When an individual cobalt atom adsorbed on the (100) surface of copper under an equibiaxial compressive strain of 1.5% is calculated with transition-state theory on PBEsol with r2SCAN+rVV10's prefactor (remark: not checked against measurements), the jump rate per path along the easiest diffusion direction at 25 °C is 2.4 s⁻¹, the jump rate per path along the easiest diffusion direction at 100 °C is 680 s⁻¹, the jump rate per path along the easiest diffusion direction at 250 °C is 420000 s⁻¹ and the jump rate per path along the easiest diffusion direction at 400 °C is 1.5e+07 s⁻¹.